When a neutral Rh-on-Ir antisite in Mg3Ir2RhSn3 (space group P-62m) (27-atom cell) is calculated with r2SCAN+rVV10, the near-Fermi-level density of states (DOS, window half-width ≈ 0.4 eV) is 0.413 states/eV per atom.

We ran HSE06 on the (11-20) surface of Na4AgCl5 (space group R-3m) (5.9 Å film) and found that its electron affinity is 1.97 eV.

We ran WC on a (0001) slab of Ti3W4 intermetallic (space group R-3m) (12.7 Å thick layer) and found that its work function φ is 4.16 eV.

We ran OFR2 on Ta2MoPd intermetallic (space group P4/mmm) and found that its near-Fermi-level density of states (DOS, window half-width ≈ 0.4 eV) is 0.810 states/eV per atom.